Calculated properties

According to r2SCAN, an O atom (bonded to 1 In and 2 Ga; 3.34 Å from the defect) at an O vacancy holding two H (charge +2; as one H on metal and a hydroxyl; the missing O was bonded to 3 Ga; nearest metals Ga at 1.8 Å, Ga at 2.3 Å, Ga at 2.7 Å, Ga at 3.0 Å and Ga at 3.0 Å) in amorphous In-Ga oxide (In:Ga = 1:2) (remark: not checked against measurements; a learned potential made the glass; without the cell's charged background, about 0.2 eV higher per unit of positive charge; with the core hole its sign may differ) has an O 1s binding energy shift without final-state effects, relative to the O average in the defect-free film of 0.18 eV and an O 1s binding energy shift in the initial-state approximation, relative to the same atom without the defect of 0.41 eV. At the r2SCAN level, an O atom (neighbours In at 2.08 Å (which has 5 O), In at 2.22 Å (6 O), In at 2.44 Å (5 O), In at 2.52 Å (5 O); 3.9 Å from the defect) at an O vacancy holding two H (charge 0; as two H on metals; the missing O was bonded to 3 In and 1 Zn; nearest metals In at 2.1 Å, In at 2.1 Å, Zn at 2.3 Å, In at 2.5 Å and Zn at 2.9 Å) in amorphous In-Ga-Zn-O (In:Ga:Zn = 3:1:1) (remark: not checked against measurements; a learned potential made the glass; with the core hole its sign may differ) shows an O 1s binding energy shift without final-state effects, relative to the O average in the defect-free film of -0.20 eV and an O 1s binding energy shift in the initial-state approximation, relative to the same atom without the defect of 0.37 eV.